Calculated properties

compound	space group	method	remark	energy of mixing from GeS2 and SiS2 in the P42/nmc structure [meV/atom]
SiGeS4	I41/a, tetragonal	MS2	doubtful: it includes the strain energy of another functional's geometry	-5.105